* bare Cu(111) substrate, ordered monolayer of the carboxylic acid C3H6O2 (R-COOH → RCOO* + ½ H2, R = ethyl), 5.21 molecules per nm², 2 per cell: rev-vdW-DF2 (remark: this kind of calculation missed its lab check; such changes were mostly too negative) change in work function on coating -1.04 eV
* ZrCp(NMe2)3 adsorbed on amorphous SiO2 with 4.1 Si-CH3 per nm², coverage 0.69 per nm², intact: r²SCAN+rVV10 (remark: not checked against measurements; one small patch, and a learned potential made the glass) adsorption energy (negative if bound) -0.78 eV
* initially clean MgO(100) with 5.7 adsorbed HF molecules per nm², removal of one surface atom as MgF2(g), 1.41 nm² cell: RPBE//r²SCAN+rVV10 (remark: not checked against measurements; a rebuilt layer, which a real surface needn't reach; an upper bound) removal energy (at the easiest site found, with any ligands taken from the surface) 4.53 eV
* isolated neutral Be–Pd diatomic system, lowest electronic state found, classical scattering by the repulsive part of the potential, by centre-of-mass energy: scalar-relativistic LDA (remark: not checked against measurements) momentum-transfer cross section (at 100 eV) 2.16 Å², momentum-transfer cross section (at 300 eV) 1.21 Å², momentum-transfer cross section (at 1000 eV) 0.543 Å², momentum-transfer cross section (at 3000 eV) 0.229 Å²
* amorphous In-Ga-Zn-O (In:Ga:Zn = 3:1:2), Zn atom (bonded to 3 O at 1.86 to 2.18 Å), defect-free, quenched sample 3: r²SCAN (remark: such values missed their lab check; a learned potential made the glass) quadrupole coupling C_Q of ⁶⁷Zn -44.7 MHz, field-gradient asymmetry η 0.66
* the reaction CH3NHC* → CH3NC* + H* on Ir(111): harmonic transition-state theory on r²SCAN+rVV10//rev-vdW-DF2 (remark: the same calculation in rev-vdW-DF2 missed its lab check on barriers) log10 of the forward rate constant in s⁻¹ (200 °C) 0.1, log10 of the forward rate constant in s⁻¹ (300 °C) 2.1, log10 of the forward rate constant in s⁻¹ (400 °C) 3.6, log10 of the backward rate constant in s⁻¹ (300 °C, per site at unit coverages) 3.2
* near-interfacial O_i defect in an a-HfO2/a-InGaZn4O7 stack, 4.3 Å into the amorphous HfO2 from interface 1, bonded to 2 Hf + 1 O at charge +2, bonded to 3 Hf at charge -2, Fermi level at the VBM of amorphous InGaZn4O7, against O2 molecules: HSE06 (remark: one site in one model; not converged with the cell's size; not checked against measurements) formation energy (charge +2) -1.76 eV, formation energy (charge +1) -1.01 eV, formation energy (charge -1) 2.74 eV, formation energy (charge -2) 4.23 eV
* the gas-phase reaction AlH3(NEtMe2) + H2O → AlH2(OH)(NEtMe2) + H2: PBE0-D3(BJ) (remark: not checked against measurements) reaction enthalpy at 298 K -112.1 kJ/mol, reaction entropy at 298 K and 1 bar -30 J/(mol K)
* TiCl2Br⁺ formation from gas-phase TiCl3Br (e⁻ + TiCl3Br → TiCl2Br⁺ + Cl + 2e⁻): PBE0-D3(BJ)//ωB97X-D3(BJ) (remark: not checked against measurements) thermochemical threshold energy at 0 K 12.67 eV
* MoNiP2 in #194, r2SCAN structure: r²SCAN + Boltzmann transport with a constant relaxation time (remark: this method missed its lab check on Hall coefficients for a constant mean free path; the mean Hall coefficient's sign depends on the scattering that is assumed) ordinary weak-field Hall coefficient at 295 K (negative if electron-like) (field along a) 4.65 ×10⁻¹⁰ m³/C, ordinary weak-field Hall coefficient at 295 K (negative if electron-like) (field along c) -7.33 ×10⁻¹⁰ m³/C, ordinary weak-field Hall coefficient at 295 K (negative if electron-like) (averaged over directions) 0.654 ×10⁻¹⁰ m³/C
* gaseous Pt(allyl)2⁺, doublet, cation of: bis(allyl)platinum: ωB97X-D3(BJ) Hirshfeld charge on the Pt atom 0.43 e, Hirshfeld charge on each allyl ligand 0.29 e, Hirshfeld spin population on the Pt atom 0.33, Hirshfeld spin population on each allyl ligand 0.34
* gas-phase dissociative electron attachment e⁻ + C3H8 → iPr⁻ + H, parent molecule: propane: PBE0-D3(BJ)//ωB97X-D3(BJ) (remark: not checked against measurements) thermochemical threshold energy at 0 K 4.37 eV
* Ge(110) surface with all other sites capped by H, band of the Ge-S stretch of SH bonded to Ge (one mode per cell) at the reacting site after the step H2S(g) → SH* + H* (at two bonded surface atoms (bare Ge and bare Ge)), 1.4 nm² cell: rev-vdW-DF2 (remark: the product may have lower forms) harmonic wavenumber 348 cm-1
* gas-phase dissociation SiMe3(NMe2) → SiMe2(NMe2) + CH3: r²SCAN-D4//ωB97X-D3(BJ) (remark: not checked against measurements) bond dissociation energy at 0 K 3.52 eV
* wurtzite GaN in P63mc, Gd on Ga's site, neutral: r²SCAN distance from Gd to N (the 3 nearest N) 2.20 Å, stretching force constant between Gd and N (the 3 nearest N) 11.2 eV/Å², distance from Gd to N (the 4th nearest N) 2.22 Å, stretching force constant between Gd and N (the 4th nearest N) 9.9 eV/Å²
* hydroxylated bixbyite In2O3(111) with 3.4 bridging OH/nm², reaction O-GaMe2* + H2O → O-GaMe(OH)* + CH4 (co-reactant's ligand exchange; following O-H* + GaMe3 → O-GaMe2* + CH4; the grafted Ga is bonded to one O and one OH of the surface), 1.78 nm² cell: HSE06-D3(BJ)//r²SCAN+rVV10 (remark: r2SCAN+rVV10 missed its lab check on barriers; the barrier may be largely the molecule's release from another site) activation barrier (from the adsorbed state) 1.38 eV, transition-state energy (relative to the separated reactants) 0.35 eV, reverse barrier (from an intermediate) 1.06 eV, overall barrier (largest rise from any state to a later one, desorption included) 1.40 eV